{"formula": "NiBe3Mg3O8", "sg": "C2/m", "xc": "r²SCAN", "remark": "doubtful: the cell and its end members may not have kept one structure", "excess enthalpy over a mechanical mixture of Fm-3m Mg6NiO8 and Fm-3m Be6NiO8 [meV/atom]": 110.6}